First-principles data

a bilayer of H-WSTe (Te-W-S from the bottom) on WSe2 sliding from AbA BcB to AbA CaC stacking (site letters run upward, cations lowercase and anions uppercase, layers constrained to equal in-plane lattice constants) was studied in optB86b-vdW (remark: not checked against measurements; sensitive to the choice of valence shells), where its layer-layer binding energy in the AbA CaC registry equals 25.27 meV/Å^2, its interlayer slip barrier from AbA CaC stacking equals 19.20 meV per unit cell, its energy barrier per unit area for sliding out of AbA CaC stacking equals 2.011 meV/Å^2, its sliding barrier (out of AbA BcB stacking) equals 11.48 meV per unit cell and its peak shear stress τ_peak for interlayer slip from AbA CaC stacking equals 501 MPa.
Pt(CO) on the Si-terminated PtSi(011) surface (axes b < a < c) was studied in r2SCAN+rVV10//rev-vdW-DF2 (remark: the same calculation in rev-vdW-DF2 missed its lab check), where its formation energy relative to Pt(s), CH₄(g), H₂O(g) and H₂(g) equals 1.29 eV.